Formula	Symmetry	Theory	Magnetic polarization J [T]	Degree of spin polarisation at the Fermi energy [%]
cubic TiRhZn4	F-43m, #216	DFT-r2SCAN	0.14	100
cubic Ce2Pd21Si6	Fm-3m, #225	DFT-r2SCAN	0.043	23